Computed values

[DFT (r2SCAN)] low-density non-crystalline InGaZnO4 (mass density 5.53 g/cm³), O atom (bonded to 1 In and 2 Ga; 2.53 Å from the defect) at interstitial H (charge +1; as a hydroxyl; nearest metals Zn at 2.3 Å, Zn at 2.4 Å, In at 2.5 Å, Ga at 2.7 Å and Ga at 3.4 Å) (remark: such values missed their lab check; a learned potential made the glass): quadrupole coupling C_Q of ¹⁷O = 4.64 MHz, field-gradient asymmetry η = 0.72